First-principles data

Q: What does r2SCAN+rVV10 give for pseudowollastonite-type SrGeO3 (1 0 -1)?
A: The semilocal electron affinity is 3.25 eV and the semilocal ionisation energy is 7.30 eV.

Q: What does r2SCAN+rVV10 give for AgIn3Sb2Te2 (0 0 1) (space group P-4m2)?
A: The semilocal electron affinity is 4.63 eV and the semilocal ionisation energy is 4.87 eV.

Q: What does r2SCAN+rVV10 give for Nb3VO6(SO4)4 (0 0 1) (space group P2)?
A: The semilocal electron affinity is 7.91 eV and the semilocal ionisation energy is 9.60 eV.

Q: What does r2SCAN+rVV10 give for the (210) surface of Ag3InF6 (space group P42/mcm) (remark: a learned potential puts a cut that couldn't be used 0.10 J/m² lower; the crystal distorts in a learned potential)?
A: The semilocal electron affinity is 5.63 eV and the semilocal ionisation energy is 6.47 eV.

Q: What does r2SCAN+rVV10 give for a (0001)-oriented surface of aluminum phosphide (AlP) (space group P-3m1)?
A: The semilocal electron affinity is 4.37 eV and the semilocal ionisation energy is 5.42 eV.

Task: estimate the r2SCAN+rVV10 result for HgCd2SeS2 (1 0 0) (space group Cmc21).
Answer: semilocal electron affinity 5.08 eV and semilocal ionisation energy 5.94 eV

Task: estimate the r2SCAN+rVV10 result for MnGeO4 (0 1 0) (space group Cmmm).
Answer: semilocal electron affinity 6.48 eV and semilocal ionisation energy 7.91 eV

Task: estimate the r2SCAN+rVV10 result for the (111) surface of Ba2AsF (space group Pbca) (remark: about 0.5 eV more on a face of like energy).
Answer: semilocal electron affinity 0.81 eV and semilocal ionisation energy 2.40 eV

Q: What does r2SCAN+rVV10 give for the (010) surface of Cd7Zn2(OH)Se2S6Cl (space group Cmc21)?
A: The semilocal electron affinity is 5.56 eV and the semilocal ionisation energy is 6.88 eV.

Q: What does r2SCAN+rVV10 give for the (10-10) surface of wurtzite BAs (space group P63mc)?
A: The semilocal electron affinity is 3.39 eV and the semilocal ionisation energy is 4.67 eV.

Task: estimate the r2SCAN+rVV10 result for the (100) surface of Cu2CdGeSe2S2 (space group C2).
Answer: semilocal electron affinity 4.43 eV and semilocal ionisation energy 4.89 eV

Q: What does r²SCAN give for a (0001)-oriented surface of gallium aluminum oxide (GaAlO3) (space group R32) (remark: from the mean of two faces 0.3 eV apart)?
A: The semilocal electron affinity is 1.80 eV and the semilocal ionisation energy is 6.79 eV.

Q: What does r2SCAN+rVV10 give for scheelite SrWO4 (0 0 1) (space group I41/a)?
A: The semilocal electron affinity is 2.64 eV and the semilocal ionisation energy is 7.58 eV.

Q: What does r2SCAN+rVV10 give for Li4HgCdSn2S8 (1 0 0) (space group Pm)?
A: The semilocal electron affinity is 4.07 eV and the semilocal ionisation energy is 6.23 eV.

Task: estimate the r2SCAN+rVV10 result for Cd(SH)Cl (10-10) (space group P63mc).
Answer: semilocal electron affinity 3.30 eV and semilocal ionisation energy 6.27 eV

Task: estimate the r2SCAN+rVV10 result for CaSi2O5 (1 0 0) (space group Pnma).
Answer: semilocal electron affinity 0.94 eV and semilocal ionisation energy 6.20 eV

Q: What does r2SCAN+rVV10 give for LiTlBa2Mg4W2O8(PO4)4 (1 0 0) (space group C2/m)?
A: The semilocal electron affinity is 3.56 eV and the semilocal ionisation energy is 6.39 eV.

Task: estimate the r2SCAN+rVV10 result for the (010) surface of Ba2Ca2Cu2Ga2O6SeS (space group P21/m) (remark: about 0.8 eV less on a face of like energy; the crystal distorts in a learned potential).
Answer: semilocal electron affinity 3.34 eV and semilocal ionisation energy 4.27 eV

Task: estimate the r²SCAN result for orthorhombic LaLuO3 (1 0 0).
Answer: semilocal electron affinity 0.88 eV and semilocal ionisation energy 5.62 eV

Q: What does r2SCAN+rVV10 give for PbCd7Cl12F6 (0001) (space group P312)?
A: The semilocal electron affinity is 6.07 eV and the semilocal ionisation energy is 8.35 eV.

Q: What does r2SCAN+rVV10 give for RbLiBa2Th4CO3F12 (0 0 1) (space group Cmme)?
A: The semilocal electron affinity is -2.16 eV and the semilocal ionisation energy is 1.01 eV.

Task: estimate the r²SCAN result for Li6TeS2 (10-11) (space group P-31m).
Answer: semilocal electron affinity 2.05 eV and semilocal ionisation energy 5.01 eV

Task: estimate the r2SCAN+rVV10 result for a (2 1 1)-oriented surface of thallium chloride (TlCl) (space group Pm-3m) (remark: about 0.9 eV less on a face of like energy; the crystal distorts in a learned potential).
Answer: semilocal electron affinity 3.46 eV and semilocal ionisation energy 5.82 eV

Q: What does r2SCAN+rVV10 give for a (2 0 -1)-oriented surface of aluminum telluride (AlTe) (space group C2/m)?
A: The semilocal electron affinity is 3.38 eV and the semilocal ionisation energy is 4.89 eV.